First-principles data

## clean Ir(111), O atom (bonded to O, and to Ir of the surface; one of 2 alike) of intact adsorbed O3, surface coverage 0.98 nm⁻²
RPBE ΔSCF on r2SCAN+rVV10 geometries results
remark: at best metastable, as a reacted form is lower
O 1s core-electron binding energy (CEBE) from E<sub>F</sub> on a scale anchored to one measured line: 530.60 eV

## W(110)/amorphous Al<sub>2</sub>O<sub>3</sub>/W(110) stack, O atom (bonded to 3 Al at 1.79 to 1.82 Å; 3.5 Å into the amorphous Al2O3 from the electrode's outer plane) in a stack
PBEsol ΔSCF on r2SCAN geometries results
remark: atoms' shifts narrowly missed their lab check; one small model of the interface; the stack has a lower, rebuilt form; the oxide's binding energies are probably too high
BE(O 1s) from the Fermi level after calibration against a single measured line: 531.43 eV

## adsorbate-free CoSi<sub>2</sub>(111) cut to expose an intact Si-Co-Si sandwich layer, O atom (in C3H5O; bonded to C, and to Si of the surface) of reacted EtCOOH (split into C3H5O (on Co and Si) and OH (on Si)), surface coverage 0.91 nm⁻²
PBEsol ΔSCF on r2SCAN+rVV10 geometries results
remark: its lab check passed, but had no case like this; other products may be lower
O 1s core-electron binding energy (CEBE) from E<sub>F</sub> on a scale anchored to one measured line: 531.82 eV

## non-crystalline SiO<sub>2</sub> carrying 4.1 OH per nm² of surface, surface O atom (bonded to Si, and to Al of the adsorbate; 0.1 Å below the adsorbate-free surface's top heavy atom) beside reacted AlEt3 (split into C4H10Al (on O) and C2H5 (on Si)), surface coverage 0.69 nm⁻²
PBEsol ΔSCF on r2SCAN+rVV10 geometries results
remark: its lab check passed, but had no case like this; one small patch, and a learned potential made the glass; the surface is metastable, as it has a lower form; other products may be lower
O 1s core ionization energy (relative to the vacuum level of the surface with no adsorbate, calibrated using one experimental peak): 537.10 eV
O 1s chemical shift referenced to the substrate's own O 1s line: -1.06 eV

## surface-hydroxylated m-ZrO<sub>2</sub>(-111) (4.5 OH_br/nm²), O atom (in ClMoO2; bonded to Mo, and to Zr of the surface; one of 2 alike) of the adsorbed product of the step O-H* + MoO2Cl2 → O-MoO2Cl* + HCl, surface coverage 0.75 nm⁻²
HSE06 ΔSCF on r2SCAN+rVV10 geometries results
remark: its lab check passed, but had no case like this; the product may have lower forms
O 1s core ionization energy (relative to the vacuum level of the surface with no adsorbate, calibrated using one experimental peak): 535.54 eV
O 1s chemical shift referenced to the substrate's own O 1s line: 0.90 eV

## gaseous bis(acetylacetonato)platinum (Pt(acac)2), O atom (bonded to C and Pt; one of 4 alike), isolated molecular species
RPBE ΔSCF on r2SCAN+rVV10 geometries results
remark: its lab check passed, but lacked some of these elements
binding energy E<sub>b</sub> of the oxygen 1s level with respect to the vacuum level on a scale anchored to one measured peak: 537.31 eV
O 1s BE shift from O with 2 bonded H neighbors in H<sub>2</sub>O vapor: -2.59 eV

## bare (0001) surface of α-Al<sub>2</sub>O<sub>3</sub>, surface O atom (bonded to 3 Al, and to Hf of the adsorbate; level with the adsorbate-free surface's top heavy atom) beside the adsorbed product of the step HfCl3* → HfCl2* + Cl* (earlier: HfCl4 dissociates at its bond to Cl), surface coverage 0.73 nm⁻²
PBEsol ΔSCF on r2SCAN+rVV10 geometries results
remark: its lab check passed, but had no case like this; the product may have lower forms
O 1s core ionization energy (relative to the vacuum level of the surface with no adsorbate, calibrated using one experimental peak): 536.81 eV
O 1s chemical shift referenced to the substrate's own O 1s line: 1.34 eV

## nitrided SiO<sub>2</sub> layer on (001)-oriented Si, mean line of the regular O atoms inside the amorphous SiO2 in a stack
HSE06 ΔSCF results
remark: one small model of the interface
E<sub>B</sub>(O 1s) relative to the Si VBM, calibrated with one experimental line: 532.20 eV